| Compound | Space group | Method | Result |
|---|---|---|---|
| Bi3InS6 | #160 | r2SCAN+rVV10 | m_e* (DOS) 0.43 m₀; N_c at 300 K 7e+18 cm^-3; energy separation to the next conduction band 0.19 eV; effective mass (holes) 1.0 m₀; hole density-of-states effective mass 1.1 m₀; N_V (300 K) 2.7e+19 cm^-3 |
| Sc2Mg2Ni3 | #166 | DFT-r2SCAN | V_zz at the Sc nucleus 3.40 ×10²¹ V/m²; scandium electric field gradient (EFG) asymmetry parameter 0.00; magnitude of e²qQ/h at the Sc site 18.1 MHz; highest Sc NQR frequency 3.88 MHz; V_zz at the Mg nucleus -1.44 ×10²¹ V/m²; magnesium electric field gradient (EFG) asymmetry parameter 0.00 |
| Ba6RhPt2 | #58 | DFT-r2SCAN | formation energy from the elements -0.5 eV atom⁻¹ |
| Ta3Mo3N4 | #99 | DFT-r2SCAN | plasma frequency 4.84 eV; √⟨v_F²⟩ 5.82 ×10⁵ m/s; λ × ρ_0 13.3 ×10⁻¹⁶ Ω m²; smallest principal plasma frequency 1.26 eV; ω_p,max 5.86 eV; product of bulk resistivity and mean free path (ρ_0λ) along the optimal axis 9.13 ×10⁻¹⁶ Ω m² |
| MgSn2Sb2 | #36 | DFT-HSE06 | calculated VBM–CBM gap 0.0 eV |
| Hf2O(AsO4)2 | #12 | DFT-r2SCAN | m_e* (DOS) 0.63 m₀; N_c at 300 K 1.3e+19 cm^-3; energy separation to the next conduction band 0.64 eV; effective mass (holes) 4.1 m₀; hole density-of-states effective mass 6.4 m₀; N_V (300 K) 4e+20 cm^-3 |
| TaCuSi2 | #129 | DFT-r2SCAN | real part of the relative permittivity at 633 nm 17; imaginary relative permittivity (2nk) at 633 nm 30 |
| MgPdSn3 | #12 | DFT-r2SCAN | ρλ figure of merit along the worst transport axis 30.6 ×10⁻¹⁶ Ω m² |
| GdOs2 | #194 | DFT-r2SCAN | average Bader volume of Gd 15.4 Å^3; average Bader volume of Os 19.4 Å^3 |
| Cs2YScSe4 | #164 | r2SCAN+rVV10 | average volume per atom 30 Å^3/atom |
| BaZn2In2 | #129 | DFT-r2SCAN | Fermi-level DOS projected onto Ba 5d orbitals (per eV per Ba atom) 0.60; Fermi-level DOS projected onto Zn 3d orbitals (per eV per Zn atom) 0.010; Fermi-level DOS projected onto In 5s orbitals (per eV per In atom) 0.046; Fermi-level DOS projected onto In 5p orbitals (per eV per In atom) 0.54 |
| MnPd3Au | #15 | DFT-r2SCAN | Fermi-level DOS projected onto Mn 3d orbitals (per eV per Mn atom) 0.12; Fermi-level DOS projected onto Pd 4d orbitals (per eV per Pd atom) 0.32; Fermi-level DOS projected onto Au 5d orbitals (per eV per Au atom) 0.12 |
| MoRhPt | #44 | DFT-r2SCAN | elastic constant C44 198 GPa; elastic constant C55 95.9 GPa; elastic constant C66 187 GPa |
| K2Fe(CO3)(PO4) | #11 | r2SCAN+U shifted to the HSE06 gap | refractive index n along [010] at λ = 589 nm 1.61; index of refraction at 589 nm approximately perpendicular to the bc-plane 1.64; principal refractive index at 589 nm (axis inclined 3° to c) 1.73 |
| BaCu2BiSb | #129 | r2SCAN+rVV10 | avg. Bader charge (Ba) 1.26 e; avg. Bader charge (Cu) -0.12 e; avg. Bader charge (Bi) -0.31 e; avg. Bader charge (Sb) -0.72 e |
| ZrNiPdGa | F-43m | DFT-r2SCAN | N(E_F) 0.72 per eV per atom |
| YAgPb | #189 | DFT-r2SCAN | Fermi-level DOS projected onto Y 4d orbitals (per eV per Y atom) 0.27; Fermi-level DOS projected onto Ag 4d orbitals (per eV per Ag atom) 0.013; Fermi-level DOS projected onto Pb 6s orbitals (per eV per Pb atom) 0.002; Fermi-level DOS projected onto Pb 6p orbitals (per eV per Pb atom) 0.079 |
| BaSr8 | #12 | DFT-r2SCAN | shortest Sr–Sr distance 4.15 Å; first-neighbor distance r(Ba–Sr) 4.23 Å |
| La2InBi5 | #65 | r2SCAN+rVV10 | formation energy from the elements -0.6 eV atom⁻¹ |
| Ba4RhRe2O12 | #160 | DFT-r2SCAN | plasma frequency 0.36 eV; √⟨v_F²⟩ 0.64 ×10⁵ m/s; λ × ρ_0 250 ×10⁻¹⁶ Ω m²; smallest principal plasma frequency 0.30 eV; ω_p,max 0.39 eV; product of bulk resistivity and mean free path (ρ_0λ) along the optimal axis 219 ×10⁻¹⁶ Ω m² |
| Sc8Te | P-62m | DFT-r2SCAN | spectral reflectance R(λ) at 450 nm 49 %; spectral reflectance R(λ) at 550 nm 55 %; spectral reflectance R(λ) at 633 nm 56 %; spectral reflectance R(λ) at 650 nm 56 % |
| NaInF4 | #144 | DFT-r2SCAN | Pugh's ratio B/G 1.94; speed of longitudinal sound waves 4.60 km/s; transverse acoustic velocity 2.54 km/s; mean sound speed 2.83 km/s; θ_Debye 358 K; minimum phonon thermal conductivity 0.97 W m⁻¹ K⁻¹ |
| SrNi10P6 | Pnma | DFT-r2SCAN | real part of the relative permittivity at 633 nm -4.5; imaginary relative permittivity (2nk) at 633 nm 18 |
| Ca5Ge3O11 | #2 | DFT-r2SCAN | m* of holes at 36° from the normal to (100) 2.0 m₀; hole effective mass m_h* at 36° from [010] 13 m₀ |